Simulation summary

ordered NiP0.5As0.5 (space group P-6m2), +3% biaxial (0001) strain at constant perpendicular cell length
functional: PET-OMAD-S (machine-learned potential)
strain energy: 24.11 meV/atom
half-trace of the in-plane stress tensor (compression negative): 9.177 GPa

Se2S (space group C2), -2% (001) biaxial strain
functional: r2SCAN+rVV10
strain energy: 1.695 meV/atom
half-trace of the in-plane stress tensor (compression negative): -0.441 GPa